dehydrated a-SiO₂ (strained, exposed Si sites, 1.4 free OH nm⁻²), C atom (bonded to 2 H and 2 C; the lower in binding energy of 2 such) of intact adsorbed BuSH, surface coverage 0.69 nm⁻² by PBEsol ΔSCF on r2SCAN+rVV10 geometries (remark: not checked against measurements; one small patch, and a learned potential made the glass; the surface is metastable, as it has a lower form) => core-level C 1s binding-energy shift (relative to C bonded to 2 H and 2 C in gaseous BuSH, 1.52 and 1.53 Å from its heavy neighbours) -0.02 eV
SiBr₃ + Cl⁻ channel of DEA to gaseous SiClBr₃ by r2SCAN-D4//ωB97X-D3(BJ) (remark: not checked against measurements) => 0 K thermochemical limit for the reaction 0.78 eV
moly disilicide in No. 139, Snᵢ migration by PBEsol on r2SCAN geometries (remark: not checked against measurements; may not be converged with the cell's size; a lower, disordered structure isn't counted) => transition-state solution energy of Sn, highest saddle, vs. elemental bulk Sn 9.66 eV
bare (0001) face of alpha-phase Al₂O₃, reaction Al* + 3 CH3COOH(g) → Al vacancy holding 3 H + Al(CH3COO)3(g) at a top Al atom (originally bonded to 3 O), surface unit cell of 1.37 nm² by rev-vdW-DF2//r2SCAN+rVV10 (remark: r2SCAN+rVV10 missed its lab check on which materials etch) => overall reaction energy per removed atom -2.13 eV
clean copper (111) surface, pentakis(dimethylamido)tantalum adsorbed on a full inhibitor layer of acetic acid (bound by AcOH → C2H3O2* + ½ H2; 6.7 per nm²), cell footprint 1.48 nm², gas pressure set to 10 Pa by transition-state theory on optB88-vdW//r2SCAN+rVV10 (remark: not checked against measurements; with estimated vibrations) => log₁₀ of the equilibrium fractional surface coverage of the undissociated molecule at 250 °C, reactions excluded -9.2
niobium monoarsenide in No. 109, free-standing 0.59 nm thick (001) film, 4 atomic planes, different top and bottom terminations (top: Nb), ordered array of 8.3 F adatoms per nm² on the upper surface, at 300 K, current flow in the poorer-conducting in-plane ⟨100⟩ direction by PBEsol + non-self-consistent spin-orbit coupling on rescaled r2SCAN geometries (remark: not checked against measurements; functionals differ widely on its moments) => ballistic conductance divided by width (Gb/W) 1.91 G₀/nm, Sharvin conductance per unit area 0.253 ×10¹⁵ S/m², specific ballistic conductance (G/A) divided by its bulk value 5.45, bulk-normalized conductivity (CRTA, same τ as bulk) 2.27
amorphous In-Ga-Zn-O (In:Ga:Zn = 2:1:1), Zn atom (bonded to 4 O; 3.83 Å from the defect) at an O vacancy (charge 0; the missing O was bonded to 2 In and 1 Ga; nearest metals Ga at 1.6 Å, In at 1.7 Å, In at 2.2 Å, Zn at 3.8 Å and In at 3.9 Å) by DFT-r2SCAN (remark: not checked against measurements; a learned potential made the glass; with the core hole its sign may differ) => initial-state Zn 1s core-level binding energy shift relative to the Zn average in the defect-free film 0.10 eV, Zn 1s binding energy shift without final-state effects, relative to the same atom in the absence of the defect -0.03 eV
the gas-phase abstraction WF6 + H → WF5 + HF by transition-state theory with Eckart tunneling on PW6B95-D3(BJ)//ωB97X-D3(BJ) (remark: not checked against measurements; strong spin-orbit coupling is left out) => log₁₀ of the second-order rate constant (cm³ molecule⁻¹ s⁻¹) in the infinite-pressure limit at 100 °C -15.9, log₁₀ of the second-order rate constant (cm³ molecule⁻¹ s⁻¹) in the infinite-pressure limit at 200 °C -14.8, log₁₀ of the second-order rate constant (cm³ molecule⁻¹ s⁻¹) in the infinite-pressure limit at 300 °C -14.0, log₁₀ of the second-order rate constant (cm³ molecule⁻¹ s⁻¹) in the infinite-pressure limit at 400 °C -13.4